Calculated properties

- Al$_{0.67}$Sc$_{0.33}$N (wurtzite), Hf content 6.25% of cation sites, compensating cation vacancies 2.08% of cation sites, stress-free, one Al$_{28}$Sc$_{16}$Hf$_{3}$N$_{48}$ SQS, most favourable unconstrained ferroelectric reversal path identified in a cell of 48 f.u.: r2SCAN+rVV10 (remark: not checked against measurements) switching barrier 46.0 meV per formula unit
- wurtzite Al$_{0.67}$Sc$_{0.33}$N alloyed with Mg and Ti at 8.33% and 8.33% of the cation sites, respectively, zero stress, single Al$_{24}$Sc$_{16}$Ti$_{4}$Mg$_{4}$N$_{48}$ SQS, homogeneous polarization switching via the nonpolar h-BN-like phase: r2SCAN+rVV10 (remark: not checked against measurements) switching barrier 29.0 meV per formula unit, energy of the reversed state relative to the start, with the dopants left in place 11.2 meV per formula unit, spontaneous polarization (half the charge switched along c) 96.9 μC/cm²
- polar Pca2₁ orthorhombic Hf$_{0.5}$Zr$_{0.5}$O$_{2}$, uniform switching through the tetragonal structure, (111) film, ε$_{biax}$ = -2%, one quasirandom Hf$_{16}$Zr$_{16}$O$_{64}$ cell: HSE06 on r2SCAN+rVV10 geometries (remark: not checked against measurements) switching barrier 45.2 meV per formula unit
- Pca2₁ ZrO$_{2}$ with 3.12% Mg on cation sites, compensated by vacancies on 1.56% of O sites, film orientation (001), +2% biaxial strain, single quasi-random Zr$_{31}$MgO$_{63}$ supercell, lowest unconstrained path located for switching 32 formula units: r2SCAN+rVV10 (remark: not checked against measurements; the path passes a structure below both polar states; its saddle is one of uniform reversal) switching barrier 17.5 meV per formula unit